Calculated properties

Calculations on a Zn atom (bonded to 5 O; to 4 O without the defect; 3.52 Å from the defect) at an O vacancy (charge +2; the missing O was bonded to 1 Ga and 3 Zn; nearest metals Zn at 2.1 Å, Zn at 2.1 Å, Ga at 2.1 Å, Zn at 2.3 Å and Ga at 3.1 Å) in amorphous InGaZnO4 with r²SCAN (remark: such values missed their lab check; a learned potential made the glass) yield a quadrupole coupling C_Q of ⁶⁷Zn of 15.9 MHz and a field-gradient asymmetry η of 0.19.

Calculations on gaseous CoOI2 (name: diiodooxocobalt) with PBE0-D3(BJ)//ωB97X-D3(BJ) (remark: not checked against measurements; the double hybrid and the other functionals disagree; a ground state's spin is unsure; an electronic state is unsure) yield a vertical ionization energy of 9.02 eV.

With DD-RSH-CAM, we obtain for tantalum at the titanium position in tetragonal perovskite PbTiO3 (remark: a further charge may be stable; this method missed its lab check) a highest stable charge of 1 e and a lowest stable charge of 0.00 e.

With r2SCAN-D4//ωB97X-D3(BJ), we obtain for gaseous SnCl3(NiPr2) (name: trichloro(diisopropylamido)tin) (remark: not checked against measurements) a vertical ionization energy of 8.21 eV, a vertical electron affinity of 0.57 eV, an adiabatic electron affinity of 2.04 eV and an anion vertical detachment energy of 3.10 eV.